Simulation summary

## arsenic (As) [Cmce, no. 64]
rVV10 results
highest phonon frequency at q = 0 for the cell used in the calculation: 246.8 cm^-1

## ZrPdCuSn [F4̄3m, no. 216]
RPA@r2SCAN results
E_form: -0.6 eV/atom

## Zn₂PBr [I4̄2d, no. 122]
r2SCAN+D3(BJ)-ATM results
volume per atom: 23 Å³/atom

## YAu₂Si₂ [I4/mmm, no. 139], +4.5% [110]/[001] shear strain
r2SCAN meta-GGA results
mean NN distance: 2.557 Å
shortest Y–X distance (X in the first shell): 3.158 Å
longest center-to-vertex distance in the Y coordination polyhedron: 3.378 Å

## Mn₄Al₃Ge [P4/mmm, no. 123]
PET-OMat-S (machine-learned potential) results
remark: doubtful: it relaxed to a cell whose proportions differ from the given one's by over 8%
lowest optical phonon frequency at Γ (imaginary shown as negative): 107.5 cm^-1

## 2H-silicon carbide [P6₃mc, no. 186]
r2SCAN meta-GGA results
calculated direct band gap: 4.487 eV
measured: SiC (cubic, F-43m): smallest direct gap 6.0 eV (300 K)

## PdFeOTe [P4/nmm, no. 129]
DFT (PBEsol) results
lowest optical phonon frequency at Γ (imaginary shown as negative): 35.12 cm^-1

## ZnCdAl₂Cl₈ [P1, no. 1]
SevenNet-l3i5+D3(BJ) (machine-learned potential) results
bulk modulus: 9 GPa

## Sc₃AuIn₂Al₃ [P6̄2m, no. 189]
DFT (PBEsol) results
E_form: -0.5 eV/atom

## CsCu₂F₃ [Immm, no. 71]
evGW0@r2SCAN results
calculated direct band gap: 2.845 eV

## KCdP [P6₃/mmc, no. 194]
r2SCAN+rVV10+SOC results
volume per atom: 27 Å³/atom

## Ba₂MgAl₂As₄ [C2/m, no. 12]
DFT (PBEsol) results
lowest optical phonon frequency at Γ (imaginary shown as negative): 48.56 cm^-1
lattice thermal conductivity at room temperature, averaged over x, y and z: 1.914 W/m·K
average lattice thermal conductivity of the isotopically pure crystal at room temperature: 1.919 W/m·K

## MnCoNi₄ [Pmm2, no. 25], 20 GPa
HSE06 hybrid DFT results
calculated energy band gap: 0.0 eV

## ZrAuHg₄ [P6/mmm, no. 191]
DFT (PBEsol) results
remark: without LO-TO splitting
highest-frequency Γ mode without LO–TO splitting: 137 cm^-1

## sodium manganese dioxide (NaMnO₂) [P2/c, no. 13]
HSE06 hybrid DFT results
net magnetization: 0.0 Bohr magnetons per atom

## ScSb3Se4S2 [Pm]
DFT-LDA results
volume per atom: 24 Å³/atom

## V₆AlSn [Pm3̄, no. 200]
MACE-MPA-0 (machine-learned potential) results
E_form: -0.1 eV/atom

## CaMgAu₂Ga [F222, no. 22]
optB88-vdW results
volume per atom: 22 Å³/atom

## 1T-HfS2 [P-3m1], at 2 GPa
GAM results
calculated energy band gap: 1.1 eV
measured: HfS2 (P-3m1) at ambient pressure: band gap 1.96 eV (indirect)

## Cu₂SiS₂Te [Imm2, no. 44]
PET-OMat-S+D3(BJ) (machine-learned potential) results
shear modulus (VRH average): 30.57 GPa
E_Hill: 81.07 GPa
polycrystalline Poisson's ratio ν (Hill average): 0.326
longitudinal sound speed in the polycrystalline material: 4.913 km s⁻¹
transverse sound velocity v_t of the polycrystalline aggregate: 2.496 km s⁻¹
elastic Debye temperature θ_D: 309.1 K

## PbCd3Se3Te [Pmm2], +1.5% biaxial strain in the (010) plane
optPBE-vdW results
ΔE vs. the undeformed cell: 1.822 meV/atom
average in-plane stress (tensile positive): 0.643 GPa

## Al₄P₂AsSb [I4̄, no. 82]
GFN1-xTB (tight binding) results
volume per atom: 22 Å³/atom

## MgIn₂SnO₆ [R3, no. 146], +1% uniaxial deformation along [11̄00]
HSE06 hybrid DFT results
calculated energy band gap: 3.4 eV

## InGaY2N4 [R3m], +3.6% uniaxial strain along [11-20]
DFT (PBEsol) results
ΔE vs. the undeformed cell: 6.805 meV/atom
uniaxial stress (tension positive): 3.665 GPa